Calculated properties

* Br2Cl2Cs2Pt in No. 25, Te on the Br site, substituted fraction x = 1/8: v2-sregTM cell spin magnetic moment 1.023 Bohr magnetons, max. atomic spin moment m_s 0.347 Bohr magnetons
* hexagonal perovskite Ba5O15Ta4, Nb on the Ba site (site 1 of 3), substituted fraction x = 1/5: LDA cell spin magnetic moment 1 Bohr magnetons, max. atomic spin moment m_s 0.734 Bohr magnetons
* Ba3Mn3SSe8Zn3 in No. 12, closely spaced dopants: LDA (remark: not the ground state) cell spin magnetic moment 30 Bohr magnetons, max. atomic spin moment m_s 4.565 Bohr magnetons
* CsO3P in No. 62, neutral Cs vacancy, 40-atom supercell: r²SCAN+D3(BJ) (remark: doubtful: the cell isn't fully relaxed) cell spin magnetic moment 1 Bohr magnetons, max. atomic spin moment m_s 0.080 Bohr magnetons